Computed values

We ran HSE06 hybrid DFT on an added F atom (bonded to 1 Si at 1.60 Å; 4.1 Å into the amorphous Si4O5N2 from the interface) at a Si dangling bond (backed by two N and one O) with added F (charge 0; 4.1 Å into the amorphous Si4O5N2 from the interface) in a stack of Si4O5N2 on Si(001) (remark: one small model of the interface) and found that its fluorine partial atomic charge (IAO scheme, ground state) is -0.55 e.
We ran HSE06 hybrid DFT on an added F atom (bonded to 1 C at 1.43 Å; 0.7 Å into the amorphous SiO2 from the interface at the C face (000-1) of 4H-SiC) at a C dangling bond (backed by three Si) with added F (charge 0; at the interface at the C face (000-1) of 4H-SiC) in a stack of SiO₂ on the polar planes of SiC (4H polytype, model 3) (remark: one small model of the interface) and found that its fluorine partial atomic charge (IAO scheme, ground state) is -0.32 e.